DFT results

Task: estimate the HSE06 hybrid DFT result for Cr3Co6In2Ga in No. 71 (remark: doubtful).
Answer: mean atomic volume 15 Å^3/atom

Task: estimate the vdW-DF3-opt2 result for YPt5Al2 in No. 139.
Answer: mean atomic volume 16 Å^3/atom

Q: What does PET-OMat-S (machine-learned potential) give for Ga3SiCN3 in No. 6?
A: The mean atomic volume is 11 Å^3/atom.

Task: estimate the r2SCAN meta-GGA result for CaIr2As2 in No. 139 (in the SrIr2As2 lattice).
Answer: average nearest-neighbor distance 2.639 Å and average distance from the Ca site to its 16 nearest neighbors 3.493 Å

Task: estimate the DFT (PBEsol) result for VMn2Cd in No. 65 (remark: doubtful).
Answer: mean atomic volume 14 Å^3/atom

Task: estimate the DFT (PBEsol) result for o-hafnium dioxide in No. 29 (under uniaxial strain of -1.5% in the [001] direction).
Answer: strain energy Es 2.749 meV per atom and stress along the uniaxial loading direction (positive for tension) -5.073 GPa

Q: What does rVV10 give for Y4TeSe3At4 in Cm (remark: doubtful: it relaxed to a cell whose proportions differ from the given one's by over 8%)?
A: The conduction-band effective mass is 0.63 m₀.

Task: estimate the r2SCAN+rVV10 result for Hf3Pt2SSe9 in P3m1 (-1% uniaxial strain along [1-100]).
Answer: mean atomic volume 23 Å^3/atom

Task: estimate the DFT (PBEsol) result for ordered Na0.5Li0.5S in No. 187.
Answer: formation energy per atom -0.8 eV per atom

Task: estimate the MS-PBEl result for Pt2SSe3 in Cm.
Answer: electronic density of states near the Fermi level (within about 0.2 eV) 0.055 states/eV per atom

Q: What does r2SCAN meta-GGA give for Hf4AuSnN2 in No. 187?
A: The formation energy per atom is -1.2 eV per atom.

Task: estimate the rVV10 result for FeCo2PdN in No. 123.
Answer: magnetic moment 1.2 Bohr magnetons per atom